Relaxed structures from a DFT study of Ba on Al's site in Al4Sb3As (P-43m)

They can include metastable forms and reference structures, such as a clean host or a free molecule. Learned potentials proposed many of the starting structures, and made any amorphous part.

A periodic cell (Al47As12BaSb36, charge +1), relaxed in r2SCAN+rVV10:
96
Lattice="6.0351 12.0703 6.0351 6.0351 6.0351 -12.0703 -6.0351 12.0703 -6.0351" pbc="T T T"
Sb 0.045 15.097 -15.087
Sb 2.944 18.266 -15.141
Al 1.533 16.71 -13.564
Sb 3.093 9.017 -12.065
As 0.046 12.065 -12.08
Sb -2.98 15.081 -12.054
Sb 3.028 15.097 -12.083
As 6 18.123 -12.097
As 0.055 18.088 -12.039
Sb 3.061 21.126 -12.028
Ba 6.427 7.576 -10.696
Al 1.421 13.577 -10.652
Al 4.519 10.768 -10.619
Al 7.498 13.534 -10.6
Al -1.436 16.668 -10.609
Al 4.585 16.675 -10.636
Al 1.468 19.576 -10.597
Al 4.619 22.713 -10.592
Sb 3.106 6.028 -9.097
Sb -2.965 12.089 -9.061
Sb 6.011 15.083 -9.057
Sb 0.024 9.052 -9.042
Sb 2.942 12.166 -9.002
Sb -0.006 15.099 -9.032
Sb 3.045 18.118 -9.042
Sb 0.019 21.133 -9.03
Sb 6.071 21.137 -9.024
Sb 3.046 24.155 -9.026
Sb 5.61 9.617 -8.453
Al 1.413 10.649 -7.452
Al 1.468 16.663 -7.495
Al 7.453 16.652 -7.487
Al 4.609 19.57 -7.473
Al 1.472 22.706 -7.467
Al 7.548 22.702 -7.481
Al 4.63 25.601 -7.479
Al 4.565 7.429 -7.356
Al -1.461 13.567 -7.431
Al 4.587 13.557 -7.438
Al 7.602 10.817 -7.266
Sb 8.947 14.975 -6.084
As 0.024 18.108 -6.065
As 0.036 6.035 -6.032
Sb -2.979 9.05 -6.013
Sb 2.986 9.089 -5.977
As -0.016 12.09 -6.003
Sb 3.018 15.119 -6.003
As 6.058 18.118 -6.022
Sb 3.049 21.138 -6.028
As 6.002 12.167 -5.896
Sb -2.982 15.085 -5.918
Al 10.552 16.462 -4.666
Al 1.45 13.534 -4.572
Al -1.393 16.67 -4.605
Al 4.603 16.685 -4.571
Al 1.488 19.516 -4.646
Al 7.507 19.56 -4.578
Al 4.629 22.707 -4.592
Al 1.408 7.483 -4.543
Al 4.585 10.64 -4.526
Al -1.51 10.708 -4.535
Al 7.458 13.553 -4.47
Sb -0.003 21.044 -3.105
Sb 0.046 3.013 -2.995
Sb -2.971 6.04 -3.022
Sb 3.016 6.046 -3.021
Sb -0.026 9.102 -3.022
Sb 3.018 12.1 -2.984
Sb 0.023 15.109 -2.997
Sb 6.038 15.157 -2.955
Sb -2.991 18.106 -3.026
Sb 3.032 18.122 -3.005
Al 1.542 22.56 -1.593
Al 4.595 7.483 -1.453
Al -1.465 13.52 -1.487
Al -1.421 19.537 -1.452
Al 1.543 4.556 -1.397
Al -1.425 7.493 -1.441
Al 1.437 10.643 -1.44
Al 4.602 13.54 -1.423
Al 1.472 16.672 -1.439
Al 7.55 16.68 -1.42
Al 4.612 19.553 -1.434
As 0.043 6.041 0.005
Sb 3.011 9.044 -0.019
As 6.05 12.075 0.005
Sb 3.033 15.103 0.015
As 0.021 18.109 0.014
Al 4.595 10.609 1.415
Al 7.501 13.512 1.449
Al 1.384 13.552 1.38
Al 1.472 19.552 1.447
Al 4.629 16.649 1.457
Sb 2.89 12.014 2.885
Al 4.478 13.447 4.372
As 5.616 11.521 5.469

A periodic cell (Al47As12BaSb36, atomic moments summing to 0.5 μB), relaxed in r2SCAN+rVV10:
96
Lattice="6.0351 12.0703 6.0351 6.0351 6.0351 -12.0703 -6.0351 12.0703 -6.0351" pbc="T T T"
Sb 3.011 12.093 -15.088
Sb -0.019 15.157 -15.125
Sb 3.576 17.667 -14.516
Al 4.568 25.569 -13.534
Al 1.41 16.604 -13.394
Al 4.737 19.679 -13.362
Sb 3.018 9.082 -12.059
As 6.042 12.058 -12.055
As -0.023 18.151 -12.074
As 6.04 24.166 -12.063
Sb 3.029 15.024 -12.008
As 6.102 18.12 -11.995
Sb 3.008 21.163 -12.036
Al 4.634 10.593 -10.576
Al 1.435 13.463 -10.59
Al 7.483 13.518 -10.618
Al -1.438 16.669 -10.626
Al 4.598 16.668 -10.613
Al 1.452 19.564 -10.616
Al 4.592 22.728 -10.605
Al 7.48 25.618 -10.619
Sb 3.03 6.064 -9.065
Sb -0.007 9.082 -9.066
Sb 6.138 9.062 -9.051
Sb 9.043 12.053 -9.055
Sb -0.002 15.067 -9.077
Sb 3.026 18.112 -9.054
Sb 3.028 12.042 -9.038
Sb -3.034 12.102 -9.038
Sb 6.023 15.077 -9.048
Sb 6.032 21.146 -9.042
Sb 3.019 24.164 -9.04
Al 4.606 7.58 -7.526
Al 1.439 10.631 -7.474
Al 7.451 10.647 -7.464
Al 4.571 13.518 -7.469
Al -1.49 13.605 -7.455
Al 1.452 16.633 -7.519
Al 7.463 16.665 -7.496
Al 4.591 19.569 -7.485
Al 1.448 22.71 -7.479
Al 7.479 22.715 -7.477
Al 4.578 25.64 -7.487
Sb 8.915 14.957 -6.07
As 0.023 18.08 -6.086
As 6.017 24.162 -6.052
Sb 3.007 3.051 -6.037
Sb 2.986 9.041 -6.029
Sb -3.06 9.12 -6.043
As 5.981 12.047 -6.011
As -0.002 12.11 -6.046
Sb 3.014 15.099 -6.026
As 6.034 18.116 -6.035
Sb 3.027 21.141 -6.043
Sb -3.019 15.106 -5.937
Al 10.427 16.554 -4.673
Al 1.477 19.494 -4.676
Al 1.479 7.43 -4.599
Al -1.329 10.568 -4.611
Al 4.551 10.602 -4.579
Ba -4.58 12.565 -4.591
Al 1.452 13.531 -4.573
Al 7.393 13.461 -4.558
Al -1.433 16.686 -4.615
Al 4.588 16.674 -4.585
Al 7.477 19.575 -4.598
Al 4.569 22.73 -4.589
Sb -0.036 20.989 -3.153
Sb 0.01 3.047 -3.016
Sb 3.029 6.009 -3.004
Sb 0.069 8.993 -3.003
Sb 6.039 9.065 -3.015
Sb 3.011 12.074 -3.005
Sb 0.026 15.131 -3.02
Sb 6.024 15.106 -3.005
Sb 3.03 18.129 -3.012
Al 1.363 22.586 -1.641
Al 4.599 7.483 -1.459
Al 7.48 16.693 -1.462
Al 4.58 19.607 -1.452
Al 1.486 4.564 -1.4
Al -1.433 7.465 -1.435
Al 1.454 10.636 -1.428
Al 4.581 13.533 -1.442
Al 1.465 16.692 -1.44
Sb 3.017 9.041 -0.006
As 6.031 12.082 0.001
Sb 3.03 15.113 0.002
As 6.017 18.128 -0.016
Al 4.575 10.629 1.43
Al 7.471 13.54 1.442
Al 4.592 16.683 1.448
Al 1.453 13.568 1.452
Sb 2.949 12.069 2.949
Al 4.47 13.563 4.471
As 5.478 11.592 5.478

A periodic cell (Al47As12BaSb36, charge +2, atomic moments summing to 0.4 μB), relaxed in r2SCAN+rVV10:
96
Lattice="6.0351 12.0703 6.0351 6.0351 6.0351 -12.0703 -6.0351 12.0703 -6.0351" pbc="T T T"
Sb 2.995 12.095 -15.08
Sb 3.379 17.707 -14.613
Al 4.572 25.615 -13.519
Al 1.307 16.617 -13.437
Al 4.687 19.625 -13.399
Sb 3.054 15.13 -12.068
As -0.004 18.197 -12.071
Sb 3.035 21.186 -12.064
As 6.024 24.172 -12.077
Sb 3.03 9.071 -12.035
As 0.018 12.091 -12.042
As 5.92 12.181 -11.985
Al 1.584 13.422 -10.655
Al -1.347 16.644 -10.688
Al 4.625 16.714 -10.624
Al 1.492 19.601 -10.621
Al 4.602 22.736 -10.6
Al 7.47 25.609 -10.619
Al 4.644 10.537 -10.527
Sb 6.268 8.962 -9.161
Sb 0.234 15.135 -9.19
Sb 9.039 12.099 -9.056
Sb 6.027 15.109 -9.054
Sb 9.029 18.1 -9.061
Sb 3.08 18.177 -9.058
Sb 0.044 21.181 -9.064
Sb 5.992 27.16 -9.063
Sb 3.022 6.057 -9.038
Sb 0 9.058 -9.025
Sb 3.07 12.004 -8.98
Sb -3.069 12.102 -8.984
Sb 6.062 21.165 -9.044
Sb 3.024 24.169 -9.037
Al -1.288 13.61 -7.728
Al 4.672 7.551 -7.599
Al 7.448 10.619 -7.51
Al 4.609 13.529 -7.47
Al 1.551 16.714 -7.496
Al 7.461 16.68 -7.471
Al 10.551 19.506 -7.453
Al 4.628 19.617 -7.461
Al 1.466 22.744 -7.461
Al 4.592 25.597 -7.459
Al 1.421 10.601 -7.428
Al 7.493 22.706 -7.449
Sb -2.577 15.903 -6.793
As 11.87 17.959 -6.102
Sb 3.029 3.04 -6.019
Sb 3.072 8.994 -6.023
Sb -3.048 9.1 -6.027
As 6.035 12.064 -6.035
As -0.04 12.16 -6.033
Sb 8.978 15.049 -6.048
Sb 3.058 15.118 -6.03
As 6.038 18.138 -6.02
As 0.195 18.238 -6.049
Sb 3.086 21.221 -6.022
Ba -3.687 13.298 -5.19
Al 1.47 7.395 -4.596
Al -1.345 10.536 -4.59
Al 4.59 10.641 -4.592
Al 7.456 13.5 -4.577
Al 1.468 13.57 -4.601
Al 10.517 16.609 -4.601
Al 4.614 16.691 -4.566
Al -1.34 16.912 -4.636
Al 1.589 19.64 -4.567
Al 7.49 19.57 -4.574
Al 4.617 22.759 -4.521
Sb -0.077 15.113 -3.109
Sb -0.015 21.088 -3.076
Sb 0.128 9.007 -2.997
Sb 3.029 12.106 -3.037
Sb 6.056 15.108 -3.011
Sb 3.04 18.114 -2.981
Sb 3.221 5.959 -2.898
Al -1.476 7.534 -1.485
Al 4.594 13.558 -1.455
Al 1.386 16.689 -1.485
Al 1.308 22.654 -1.462
Al 1.081 4.679 -1.436
Al 4.709 7.58 -1.388
Al 1.506 10.671 -1.435
Al 7.494 16.68 -1.443
Al 4.583 19.586 -1.414
Sb 2.98 15.115 -0.054
Sb 3.051 9.081 0.006
As 6.037 12.112 0.007
As 6.025 18.091 0.018
As 0.097 12.102 0.05
Al 4.514 16.681 1.422
Al 1.468 7.541 1.455
Al 4.6 10.668 1.453
Al 1.491 13.57 1.479
Al 7.488 13.554 1.455
Sb 5.929 15.065 2.985

A periodic cell (Al23As6BaSb18, charge +3), relaxed in HSE06 with forces of up to 0.14 eV/Å left:
48
Lattice="-6.0351 -6.0351 6.0351 -6.0351 6.0351 6.0351 -6.0351 0 -12.0703" pbc="T T T"
Sb -8.924 -0.15 -8.833
Al -7.383 1.613 -7.518
Sb -8.756 -2.259 -6.762
Sb -9.055 3.077 -6.074
As -6.049 0.209 -5.932
Al -10.534 1.437 -4.652
Al -7.531 -1.244 -4.606
Al -13.54 -1.515 -4.434
Sb -11.896 -3.104 -3.165
Sb -12.044 3.017 -3.192
Sb -6.223 -3.067 -3.131
Sb -3.043 -0.122 -3.016
Sb -9.136 0.008 -2.958
Sb -15.165 -0.038 -2.918
Al -13.467 1.491 -1.645
Al -10.764 -1.479 -1.475
Al -4.714 -1.508 -1.507
Al -7.422 1.409 -1.519
Al -11.048 4.675 -1.435
Sb -8.898 3.177 -0.162
Sb -9.066 -2.973 -0.068
As -6.082 -0.059 -0.015
As -0.124 -0.04 -0.033
As -12.174 0.06 0.017
Ba -15.659 1.141 1.152
Al -10.428 -4.589 1.449
Al -7.555 -1.443 1.425
Al -4.68 1.358 1.443
Al -10.701 1.498 1.39
Al -13.395 -1.654 1.505
Al -7.379 4.59 1.506
Sb -6.212 -3.062 3.01
Sb -9.102 0.051 2.962
Sb -11.88 -3.104 3.051
Sb -6.049 2.896 3.053
Sb -14.711 -0.733 3.768
Al -7.586 -4.678 4.615
Al -7.615 1.483 4.621
Al -4.749 4.558 4.613
Al -10.587 -1.444 4.665
Al -5.095 -1.393 4.653
Al -13.431 1.398 4.78
Sb -9.204 3.018 6.031
Sb -9.048 -3.083 6.138
As -11.944 0.013 6.178
As -6.23 0.105 6.17
Al -7.551 4.562 7.363
Al -10.593 1.487 7.613

A periodic cell (Al23As6BaSb18, charge +2, net moment 1 μB), relaxed in HSE06 with forces of up to 0.15 eV/Å left:
48
Lattice="-6.0351 -6.0351 6.0351 -6.0351 6.0351 6.0351 -6.0351 0 -12.0703" pbc="T T T"
Sb -8.879 -0.12 -8.9
Al -7.301 1.596 -7.565
Sb -8.657 -2.189 -6.839
Sb -9.007 3.042 -6.132
As -5.93 0.17 -6.043
Al -7.422 -1.213 -4.654
Al -10.508 1.437 -4.682
Al -13.507 -1.514 -4.45
Sb -11.832 -3.087 -3.2
Sb -11.925 3.082 -3.211
Sb -6.164 -3.028 -3.133
Sb -3.069 -0.067 -3.027
Sb -9.077 0.006 -3.015
Sb -5.973 2.98 -2.969
Sb -15.125 -0.014 -2.936
Al -13.361 1.525 -1.713
Al -10.709 -1.451 -1.507
Al -4.71 -1.471 -1.506
Al -7.523 1.459 -1.454
Al -10.719 4.531 -1.346
Sb -9.082 -2.953 -0.031
As -6.112 -0.046 -0.015
As -12.12 0.077 -0.026
Sb -9.088 2.964 0.052
Ba -15.725 1.209 0.848
Al -13.412 -1.557 1.412
Al -10.51 -4.542 1.465
Al -7.561 -1.434 1.461
Al -4.703 1.337 1.46
Al -10.647 1.398 1.502
Al -7.504 4.54 1.471
Sb -6.181 -3.066 3.012
Sb -6.087 2.91 3.025
Sb -9.121 -0.059 3.094
Sb -14.686 -0.445 3.492
Al -7.586 -4.67 4.602
Al -5.032 -1.383 4.629
Al -7.622 1.478 4.622
Al -4.71 4.517 4.562
Al -10.635 -1.51 4.727
Al -13.434 1.497 4.723
As -6.197 5.911 5.929
Sb -9.232 2.999 6.031
As -6.201 0.104 6.141
Sb -9.048 -3.119 6.18
As -12.047 -0.015 6.154
Al -7.535 4.503 7.352
Al -10.635 1.43 7.579

A periodic cell (Al23As6BaSb18, charge +1), relaxed in HSE06 with forces of up to 0.17 eV/Å left:
48
Lattice="-6.0351 -6.0351 6.0351 -6.0351 6.0351 6.0351 -6.0351 0 -12.0703" pbc="T T T"
Al -10.443 -1.488 -7.459
Al -7.503 1.37 -7.389
As -11.964 -0.018 -6.055
As -5.945 0.01 -6.039
Sb -9.008 3.07 -5.973
Sb -8.961 -2.998 -5.935
Ba -11.604 -4.504 -4.687
Al -7.397 -1.428 -4.599
Al -10.582 1.426 -4.562
Al -4.582 1.512 -4.625
Sb -3.078 -0.054 -3.138
Sb -6.032 -2.999 -2.973
Sb -8.989 0.003 -3.026
Sb -15.064 0.087 -2.98
Sb -11.995 3.023 -3.02
Sb -12.479 -2.465 -2.416
Al -4.553 -1.47 -1.455
Al -10.499 4.616 -1.479
Al -13.467 1.529 -1.382
Al -7.438 1.45 -1.441
Al -10.469 -1.256 -1.231
Sb -8.966 -3.015 0.023
As -5.988 -0.024 -0.026
Sb -9.03 2.986 -0.003
As -12.047 0.111 0.131
Al -4.536 1.407 1.377
Al -7.457 4.547 1.409
Al -7.416 -1.446 1.467
Al -10.57 1.516 1.544
Al -13.503 -1.355 1.562
Sb -2.942 0 2.942
Sb -6.011 2.92 2.922
Sb -12.033 -3.006 3.038
Sb -5.951 -3.002 3.04
Sb -8.997 -0.019 3.026
Sb -15.122 0.131 2.995
Al -7.553 -4.631 4.382
Al -4.497 4.452 4.441
Al -10.555 -1.458 4.593
Al -13.498 1.405 4.578
Al -7.417 1.408 4.579
As -6.458 5.481 5.481
Sb -8.946 -3.052 6.033
As -12.047 -0.045 6.028
Sb -9.09 2.899 5.99
Al -7.541 4.391 7.447
Al -7.495 -1.321 7.462
Al -10.667 1.412 7.467

A periodic cell (Al23As6BaSb18, net moment 1 μB), relaxed in HSE06 with forces of up to 0.27 eV/Å left:
48
Lattice="-6.0351 -6.0351 6.0351 -6.0351 6.0351 6.0351 -6.0351 0 -12.0703" pbc="T T T"
Al -7.473 1.617 -7.569
Al -10.554 -1.408 -7.458
As -6.082 0.107 -6.093
As -12.052 0.028 -6.032
Sb -9.093 3.097 -6.034
Sb -9.064 -2.939 -5.946
Al -4.581 1.461 -4.677
Ba -10.607 -5.497 -4.614
Al -7.484 -1.369 -4.632
Al -10.612 1.481 -4.595
Al -13.457 -1.426 -4.533
Sb -6.042 -2.963 -3.055
Sb -3.074 0.024 -3.12
Sb -12.064 3.091 -3.082
Sb -11.946 -2.954 -3.042
Sb -9.044 0.049 -3.026
Sb -15.023 0.051 -2.963
Al -10.635 -1.373 -1.452
Al -4.57 -1.439 -1.493
Al -7.479 1.483 -1.472
Al -13.528 1.615 -1.398
Al -10.682 4.565 -1.35
As -6.037 -0.009 -0.066
Sb -9.051 -2.941 -0.003
As -12.057 0.096 0.004
Sb -9.064 2.99 0.038
Al -4.566 1.402 1.35
Al -13.392 -1.477 1.408
Al -1.604 -1.512 1.366
Al -7.452 -1.422 1.448
Al -10.615 1.44 1.518
Al -7.484 4.581 1.457
Sb -6.032 2.913 2.905
Sb -11.988 -3.03 3.019
Sb -5.996 -2.955 3.032
Sb -9.024 -0.005 3.042
Sb -3.001 0.057 2.989
Sb -14.512 -0.436 3.601
Al -4.63 4.519 4.41
Al -7.586 -4.508 4.453
Al -10.587 -1.431 4.625
Al -7.462 1.463 4.597
Al -13.345 1.583 4.755
As -6.56 5.611 5.473
Sb -9.153 2.93 6.007
Sb -9.016 -2.981 6.063
As -12 -0.007 6.141
Al -10.608 1.427 7.578

A periodic cell (Al23As6BaSb18, charge -1), relaxed in HSE06 with forces of up to 0.15 eV/Å left:
48
Lattice="-6.0351 -6.0351 6.0351 -6.0351 6.0351 6.0351 -6.0351 0 -12.0703" pbc="T T T"
Sb -9.007 0.071 -9.088
Al -10.518 -1.378 -7.455
Al -7.436 1.6 -7.538
As -6.009 0.113 -6.088
Sb -8.888 -2.785 -5.994
As -12.046 0.013 -6.005
Sb -9.047 3.08 -6
Ba -10.804 -5.177 -5.134
Al -7.363 -1.303 -4.563
Al -10.587 1.471 -4.586
Al -13.443 -1.432 -4.467
Sb -3.095 0.029 -3.125
Sb -11.904 -2.967 -3.011
Sb -6.016 -2.992 -3.005
Sb -9.023 0.042 -2.998
Sb -12.01 3.064 -3.037
Sb -15.054 0.035 -2.905
Al -4.53 -1.474 -1.467
Al -10.606 -1.382 -1.408
Al -7.466 1.482 -1.439
Al -13.469 1.59 -1.38
Al -10.566 4.622 -1.41
As -6.015 -0.039 -0.054
Sb -8.99 -2.938 0.021
Sb -9.078 2.981 0.037
As -12.065 0.047 0.052
Al -4.544 1.381 1.333
Al -10.615 -4.518 1.366
Al -7.425 -1.428 1.501
Al -10.609 1.436 1.512
Al -7.509 4.552 1.466
Al -13.493 -1.397 1.555
Sb -6.037 2.861 2.885
Sb -12.016 -3.018 3.03
Sb -5.975 -2.988 3.092
Sb -9.025 -0.008 3.067
Sb -14.897 0.013 3.267
Al -4.629 4.416 4.43
Al -7.59 -4.578 4.481
Al -10.589 -1.455 4.631
Al -7.466 1.452 4.628
Al -13.396 1.496 4.719
As -6.781 5.31 5.303
Sb -8.988 -2.981 6.083
As -12.04 -0.045 6.127
Sb -9.158 2.889 6.08
Al -7.603 4.466 7.475
Al -10.65 1.369 7.59

A periodic cell (Al23As6BaSb18, net moment 1 μB), relaxed in HSE06 with forces of up to 0.13 eV/Å left:
48
Lattice="-6.0351 -6.0351 6.0351 -6.0351 6.0351 6.0351 -6.0351 0 -12.0703" pbc="T T T"
Al -7.483 1.627 -7.551
Al -10.554 -1.39 -7.447
As -6.09 0.125 -6.073
As -12.052 0.042 -6.015
Sb -9.096 3.114 -6.021
Sb -9.045 -2.912 -5.942
Al -4.585 1.478 -4.662
Ba -10.613 -5.485 -4.636
Al -7.477 -1.353 -4.603
Al -10.61 1.494 -4.578
Al -13.461 -1.413 -4.516
Sb -3.076 0.053 -3.098
Sb -12.064 3.106 -3.064
Sb -6.038 -2.955 -3.036
Sb -11.952 -2.942 -3.017
Sb -9.043 0.066 -3.008
Sb -15.027 0.057 -2.939
Al -4.565 -1.424 -1.478
Al -7.483 1.504 -1.457
Al -10.629 -1.361 -1.438
Al -13.524 1.623 -1.39
Al -7.309 -4.443 -1.261
Al -10.696 4.595 -1.342
As -6.042 0.004 -0.056
Sb -9.05 -2.93 0.013
As -12.056 0.108 0.013
Sb -9.073 3.016 0.05
Al -1.609 -1.506 1.388
Al -13.406 -1.449 1.415
Al -4.57 1.415 1.356
Al -7.455 -1.406 1.468
Al -10.616 1.454 1.528
Al -7.494 4.604 1.475
Sb -6.039 2.921 2.906
Sb -11.995 -3.006 3.027
Sb -3.003 0.073 2.998
Sb -5.998 -2.943 3.051
Sb -9.024 0.019 3.056
Sb -14.555 -0.381 3.579
Al -4.639 4.52 4.418
Al -7.577 -4.501 4.483
Al -10.59 -1.408 4.633
Al -7.464 1.482 4.616
As -6.605 5.564 5.453
Sb -9.165 2.936 6.03
Sb -9.021 -2.963 6.074
As -12.003 0.008 6.156
Al -10.612 1.434 7.6

A periodic cell (Al23As6BaSb18, charge +3), relaxed in DD-RSH-CAM with forces of up to 0.14 eV/Å left:
48
Lattice="-6.0351 -6.0351 6.0351 -6.0351 6.0351 6.0351 -6.0351 0 -12.0703" pbc="T T T"
Sb -8.93 -0.146 -8.833
Al -7.382 1.615 -7.522
Sb -8.753 -2.262 -6.761
Sb -9.056 3.078 -6.077
As -6.052 0.213 -5.931
Al -10.532 1.436 -4.653
Al -7.532 -1.244 -4.605
Al -13.537 -1.516 -4.431
Sb -11.885 -3.115 -3.177
Sb -12.044 3.016 -3.193
Sb -6.225 -3.068 -3.133
Sb -3.043 -0.125 -3.016
Sb -9.139 0.006 -2.954
Sb -15.166 -0.042 -2.915
Al -13.466 1.488 -1.642
Al -10.772 -1.482 -1.477
Al -4.719 -1.508 -1.508
Al -7.424 1.409 -1.518
Al -11.051 4.677 -1.433
Sb -8.904 3.175 -0.16
Sb -9.068 -2.971 -0.072
As -6.083 -0.057 -0.015
As -0.123 -0.034 -0.026
As -12.172 0.06 0.018
Ba -15.644 1.139 1.15
Al -10.427 -4.589 1.446
Al -7.554 -1.443 1.423
Al -4.677 1.355 1.443
Al -10.699 1.498 1.388
Al -13.395 -1.651 1.502
Al -7.379 4.587 1.504
Sb -6.213 -3.063 3.01
Sb -9.101 0.051 2.962
Sb -11.88 -3.103 3.05
Sb -6.048 2.894 3.054
Sb -14.71 -0.732 3.764
Al -7.586 -4.678 4.616
Al -7.615 1.482 4.624
Al -4.753 4.56 4.616
Al -10.588 -1.441 4.667
Al -5.095 -1.393 4.656
Al -13.432 1.398 4.778
Sb -9.205 3.02 6.031
Sb -9.047 -3.081 6.138
As -11.944 0.015 6.179
As -6.231 0.105 6.173
Al -7.553 4.566 7.366
Al -10.591 1.486 7.614

A periodic cell (Al23As6BaSb18, charge +2, net moment 1 μB), relaxed in DD-RSH-CAM with forces of up to 0.14 eV/Å left:
48
Lattice="-6.0351 -6.0351 6.0351 -6.0351 6.0351 6.0351 -6.0351 0 -12.0703" pbc="T T T"
Sb -8.886 -0.114 -8.9
Al -7.299 1.598 -7.57
Sb -8.653 -2.192 -6.839
Sb -9.007 3.042 -6.135
As -5.934 0.174 -6.042
Al -7.424 -1.213 -4.654
Al -10.506 1.436 -4.684
Al -13.504 -1.515 -4.446
Sb -11.82 -3.096 -3.211
Sb -11.925 3.082 -3.213
Sb -6.166 -3.029 -3.135
Sb -3.068 -0.067 -3.026
Sb -9.08 0.004 -3.013
Sb -5.974 2.982 -2.97
Sb -15.125 -0.016 -2.932
Al -13.36 1.524 -1.711
Al -10.715 -1.453 -1.509
Al -4.713 -1.471 -1.507
Al -7.523 1.459 -1.454
Al -10.726 4.535 -1.346
Sb -9.083 -2.951 -0.034
As -6.113 -0.045 -0.015
As -12.119 0.077 -0.025
Sb -9.09 2.967 0.051
Ba -15.711 1.203 0.846
Al -13.415 -1.553 1.41
Al -10.509 -4.541 1.464
Al -7.56 -1.433 1.46
Al -4.701 1.335 1.46
Al -10.647 1.396 1.502
Al -7.501 4.541 1.47
Sb -6.181 -3.066 3.011
Sb -6.087 2.909 3.026
Sb -9.12 -0.06 3.095
Sb -14.687 -0.449 3.495
Al -7.584 -4.669 4.604
Al -5.032 -1.383 4.631
Al -7.621 1.478 4.624
Al -4.713 4.519 4.565
Al -10.636 -1.509 4.73
Al -13.435 1.496 4.721
As -6.196 5.914 5.935
Sb -9.235 3.001 6.031
As -6.202 0.104 6.144
Sb -9.046 -3.118 6.181
As -12.047 -0.013 6.155
Al -7.539 4.506 7.355
Al -10.633 1.428 7.581

A periodic cell (Al23As6BaSb18, charge +1), relaxed in DD-RSH-CAM with forces of up to 0.15 eV/Å left:
48
Lattice="-6.0351 -6.0351 6.0351 -6.0351 6.0351 6.0351 -6.0351 0 -12.0703" pbc="T T T"
Al -10.44 -1.49 -7.454
Al -7.5 1.369 -7.391
As -11.962 -0.019 -6.056
As -5.943 0.01 -6.04
Sb -9.006 3.067 -5.971
Sb -8.963 -3.005 -5.925
Ba -11.617 -4.499 -4.689
Al -7.394 -1.427 -4.6
Al -10.584 1.425 -4.562
Al -4.583 1.513 -4.626
Sb -3.078 -0.055 -3.139
Sb -6.034 -2.998 -2.971
Sb -8.988 0.002 -3.028
Sb -15.062 0.089 -2.983
Sb -11.995 3.024 -3.018
Sb -12.479 -2.461 -2.411
Al -4.553 -1.468 -1.453
Al -10.498 4.619 -1.481
Al -7.438 1.449 -1.441
Al -13.466 1.527 -1.38
Al -10.467 -1.254 -1.229
Sb -8.964 -3.017 0.022
As -5.989 -0.024 -0.026
Sb -9.031 2.986 -0.004
As -12.046 0.112 0.132
Al -4.537 1.407 1.376
Al -7.457 4.547 1.408
Al -7.415 -1.446 1.467
Al -10.571 1.517 1.545
Al -13.504 -1.353 1.561
Sb -2.944 -0.001 2.942
Sb -6.011 2.921 2.923
Sb -12.034 -3.005 3.038
Sb -5.949 -3 3.042
Sb -8.997 -0.018 3.026
Sb -15.128 0.141 2.985
Al -7.551 -4.632 4.383
Al -4.492 4.451 4.441
Al -10.554 -1.459 4.595
Al -13.498 1.402 4.577
Al -7.415 1.407 4.581
As -6.46 5.474 5.474
Sb -8.945 -3.054 6.033
As -12.047 -0.046 6.027
Sb -9.089 2.898 5.99
Al -7.54 4.392 7.447
Al -7.491 -1.324 7.461
Al -10.668 1.412 7.467

A periodic cell (Al23As6BaSb18, net moment 1 μB), relaxed in DD-RSH-CAM with forces of up to 0.25 eV/Å left:
48
Lattice="-6.0351 -6.0351 6.0351 -6.0351 6.0351 6.0351 -6.0351 0 -12.0703" pbc="T T T"
Al -7.47 1.62 -7.571
Al -10.553 -1.408 -7.455
As -6.084 0.109 -6.094
As -12.051 0.027 -6.032
Sb -9.093 3.096 -6.034
Sb -9.073 -2.945 -5.934
Al -4.581 1.46 -4.678
Ba -10.603 -5.514 -4.611
Al -7.485 -1.367 -4.634
Al -10.612 1.479 -4.595
Al -13.454 -1.427 -4.532
Sb -11.934 -2.96 -3.052
Sb -6.043 -2.961 -3.058
Sb -3.072 0.022 -3.119
Sb -12.064 3.09 -3.082
Sb -9.043 0.048 -3.025
Sb -15.019 0.052 -2.961
Al -10.637 -1.372 -1.452
Al -4.572 -1.438 -1.493
Al -7.479 1.486 -1.472
Al -13.529 1.619 -1.393
Al -10.684 4.57 -1.353
As -6.038 -0.009 -0.067
Sb -9.053 -2.941 -0.004
As -12.057 0.097 0.002
Sb -9.068 2.991 0.037
Al -4.567 1.4 1.349
Al -13.396 -1.472 1.407
Al -1.603 -1.511 1.368
Al -7.452 -1.422 1.447
Al -10.616 1.438 1.518
Al -7.484 4.581 1.453
Sb -6.032 2.913 2.905
Sb -11.988 -3.029 3.016
Sb -5.993 -2.953 3.031
Sb -9.023 -0.005 3.044
Sb -3 0.059 2.991
Sb -14.509 -0.439 3.605
Al -4.628 4.519 4.411
Al -7.586 -4.503 4.453
Al -10.59 -1.43 4.626
Al -7.461 1.462 4.599
Al -13.346 1.584 4.754
As -6.565 5.609 5.468
Sb -9.154 2.931 6.006
Sb -9.016 -2.979 6.065
As -12 -0.004 6.14
Al -10.607 1.425 7.579
